{"formula": "otherwise H-covered Si(001)-2×1", "case": "reaction Si2H6(g) → SiH3* + SiH3* (dissociative adsorption) at neighbouring atoms of two dimers in one row (bare Ge and bare Ge), 2.36 nm² cell", "xc": "r2SCAN+rVV10", "remark": "not checked against measurements", "adsorption energy before reaction (negative if bound) [eV]": -0.43, "reaction energy (from the separated reactants to the product) [eV]": -2.41}
{"formula": "amorphous SiO2 with 4.1 OH per nm²", "case": "etch step (*O)SiF3 + HF(g) → *OH + SiF4(g) (HF breaking the last Si-O back bond, with a neighbouring group of the surface as the proton's relay; once the site has reacted with 1 HF), at a site where one Si atom starts bonded to F at 1.56, F at 1.57, F at 1.57, O at 1.59 Å, 1.45 nm² cell", "xc": "rev-vdW-DF2//r2SCAN+rVV10", "remark": "not checked against measurements; one patch of a glass that a learned potential made; one site of one small amorphous model; the surface is metastable, as it has a lower form", "adsorption energy before reaction (negative if bound) [eV]": -0.69, "reaction energy (from the separated reactants to the separated products) [eV]": -0.03, "reaction energy (from the separated reactants to the separated products, at the best site found) [eV]": -0.23, "reaction energy (from the separated reactants to the adsorbed products, before desorption) [eV]": -0.31}
{"formula": "Si(001)-(2×1):H surface, apart from the reacting sites", "case": "reaction C2H2(g) → C2H2* (addition to dangling bonds; one C atom bonds to each site) at the two atoms of one dimer (bare Si and bare Si), lateral cell area of 2.36 nm²", "xc": "rev-vdW-DF2//r2SCAN+rVV10", "remark": "not checked against measurements", "adsorption energy before reaction (negative if bound) [eV]": -0.46, "reaction energy (from the separated reactants to the product) [eV]": -2.88}